Simulation summary

GGA-PBEsol predicts that WSeO6 (Pmm2) has a density of states within about 0.2 eV of the Fermi level of 0.382 states/eV per atom.
GGA-PBE gives rhombohedral NiCoSi<sub>4</sub> (R-3m, No. 166) a lattice constant a of 3.802 Å, a lattice constant c of 37.40 Å, a density of 4.893 g/cm³, a mean distance to the nearest neighbour of 2.301 Å, a shortest distance from Si to its first shell of neighbours of 2.266 Å and a longest distance from Si to its first shell of neighbours of 2.695 Å.